DFT results

compound, symmetry, functional, computed VBM–CBM gap [eV]
CrLiCs2Br6, #164, vdW-DF2, 1.70